Calculated properties

| Compound | Space group | Case | Theory | Result |
|---|---|---|---|---|
| rhombohedral MgGeN₂ | No. 166 | -0.5% uniaxial strain along [1-100] | DFT (PBEsol) | elastic strain energy 0.384 meV per atom; uniaxial stress σ (positive in tension) -2.130 GPa |
| MnNi2Al3 | P4/mmm | - | TASK | 589 nm reflectivity 51.16 %; index of refraction at 589 nm 2.050; k at 589 nm 2.736; index of refraction at 193 nm 1.847; k at 193 nm 2.099 |